{"compound": "SiO2(101) (α-cristobalite, 4.9 single silanols/nm²)", "system": "band of the bend of CH bonded to two C and Ir (mixed with the C-C stretch of CH2 bonded to two C; the 5th highest in wavenumber of 8 such; 2 modes per cell) at the reacting site after the step O-H* + Ir(EtCp)(cod) → O-Ir(cod)* + EtCpH (cod = 1,5-cyclooctadiene), 1.6 nm² cell", "method": "r²SCAN+rVV10", "remark": "such values missed their lab check in r2SCAN+rVV10; the product may have lower forms", "harmonic vibrational frequency of the band's lowest mode [cm⁻¹]": 985, "harmonic frequency ω of the band's highest-frequency mode [cm⁻¹]": 991}